Simulation summary

The recoil ejection of AlF from the surface of initially clean Al(110) surface with F at a coverage of 8.9 × 10¹⁴ cm⁻² (kick along the outward normal to the group AlF as a whole, which has 4 Al-F and 1 Al-Al bonds to the surface and whose Al lies 1.43 Å below the highest atom, 0.90 nm² cell at 0 K, one trajectory after a recoil of 11.63 eV) was studied in r2SCAN molecular dynamics, where its upward displacement of the AlF after 7.77 fs equals 0.53 Å, its upward displacement of the AlF after 15.92 fs equals 1.02 Å, its upward displacement of the AlF after 26.68 fs equals 1.57 Å, its upward displacement of the AlF after 37.68 fs equals 2.06 Å, its upward displacement of the AlF after 50.56 fs equals 2.55 Å and its upward displacement of the AlF after 65.28 fs equals 3.03 Å.